DFT results

Compound; Symmetry; System; Method; Remark; Mean electron mass [electron masses]
Hg2AlGa3Se4; Cm, no. 8; -; DFT (LDA); -; 0.28
BaSr3S4; P6_3/mmc, no. 194; -; DFT-r2SCAN; -; 0.58
SrPb2Te3; Immm; -; DFT-PBEsol; -; 0.15
InGaAl2S4Se2; Cm; -; rev-vdW-DF2; -; 0.21
α-V2O5; Pmmn; -; rVV10; -; 2.73
In4Se3S; Pm, no. 6; -; DFT (LDA); -; 0.08
BeZn3S4; I-42m, no. 121; -; DFT-r2SCAN; -; 0.24
WMoTe4; Cmm2, no. 35; nanosheet, 1 layer thick; rev-vdW-DF2; -; 0.41
MgPb4S2Se3; R3m, no. 160; -; r2SCAN+rVV10; -; 0.25
W3Mo2S7Se3; Cm, no. 8; nanosheet, 1 layer thick; optB88-vdW; -; 0.46
Ca3PbGe2O8; C2; -; DFT-PBEsol; doubtful; 1.64
WSe3O12; R-3; -; mBJ; -; 0.70